First-principles data

When Ta₃NbC (space group C2/m, No. 12) is calculated with r2SCAN+SOC, the density of states within about 0.2 eV of the Fermi level is 0.625 states/eV per atom.